DFT results

Within Stillinger-Weber (force field), Zn5SSe4 in R3m (-2.4% biaxial strain in the (11-20) plane) is found to have an average volume per atom of 22 A^3/atom. Within vdW-DF-cx, Rb2HgF6 in Fm-3m (remark: doubtful: a missing or small moment may come from starting with too little spin, or none) is found to have an electronic density of states near the Fermi level (within about 0.2 eV) of 0.990 states/eV per atom. AlInSSe2 in Cc was studied in GGA-PBEsol, where its heat of formation equals -0.7 eV per atom. HgSnSe in Cmme (+2% biaxial strain in the (001) plane) was studied in SCAN+rVV10, where its electronic density of states near the Fermi level (within about 0.2 eV) equals 0.106 states/eV per atom and its avg. in-plane stress (+ = tension) equals 1.825 GPa.